HSE12 predicts that tetragonal Al2Co3Zn (No. 123) has a min. optical phonon freq. at Γ (imag. as negative) of 165.4 cm⁻¹. r2SCAN meta-GGA predicts that orthorhombic CdCu2S2Se2Ti (No. 42) has a min. optical phonon freq. at Γ (imag. as negative) of 54.09 cm⁻¹. DFT (PBEsol) predicts that orthorhombic Mo2Si4TaTi (No. 25) (+3% axial strain in the [010] direction) has a min. optical phonon freq. at Γ (imag. as negative) of 107.4 cm⁻¹. DFT (PBEsol) gives hexagonal GeIrNb (No. 187) a C13 of 108.4 GPa, a C33 of 431.0 GPa, a C44 of 95.17 GPa, an unscreened plasma energy averaged over polarisation directions of 3.694 eV, an unscreened plasma energy in the basal plane of 3.896 eV and an unscreened plasma frequency along c of 3.251 eV. r2SCAN meta-GGA predicts that trigonal Cu3KSSe (No. 156) has an average electron effective mass of 0.38 m0. r2SCAN meta-GGA gives tetragonal AuLa2O2 (No. 139) an E_form of -2.76 eV per atom. r2SCAN+rVV10 predicts that trigonal AgCuIn2Ni2 (No. 156) has an average volume per atom of 14.8 Å^3/atom. DFT-LDA predicts that tetragonal BaO2 has a theoretical minimum vertical band gap of 1.977 eV.